First-principles data

Compound, Space group, Method, Formation energy per atom [eV/atom]
Cu₂Ag₆Zn₃Si₂, "Cmmm, orthorhombic", DFT (r2SCAN), 0.1